DD-r²SCAN predicts that Br on O's site in α-quartz SiO2 (P3221) (net spin 1 μB at charge 0 and 0 μB at charge -1) (remark: such values missed their lab check) has an emission width at 0 K (electron capture at charge 0) of 0.53 eV and an emission width at 0 K (hole capture at charge -1) of 0.68 eV.